CoPt2Si6 (I4/mmm) / DFT-PBE / bulk modulus: 156 GPa
ordered Cs0.5K0.5Cl (No. 63) / DFT-PBEsol / energy of formation: -2.0 eV per atom
anatase HfO2, -1% biaxial strain in the (001) plane / DFT-r2SCAN / energy relative to the unstrained cell: 2.866 meV/atom / mean in-plane stress, positive in tension: -3.154 GPa
Zr2TiCrN4 (P2/m) / PET-OMat-S (machine-learned potential) / volume: 11 Å³ per atom